| Formula | Case | Method | Remark | ¹⁷O isotropic hyperfine coupling constant [MHz] | Anisotropic part b of the ¹⁷O hyperfine interaction (A∥ = a_iso + 2b) [MHz] |
|---|---|---|---|---|---|
| monoclinic hafnium oxide | Mg-Y pair (Mg_Hf–Y_Hf), charge 0, spin 1/2, about C1 symmetry, nucleus: O with 1 O at 1.32 Å, 1 Hf at 2.26 Å and 1 Y at 2.39 Å, 1.32 Å from the atom with the most spin | r2SCAN on HSE06 geometries | in a test radical the isotropic part was over 25% off the all-electron value | -55.9 | -66.3 |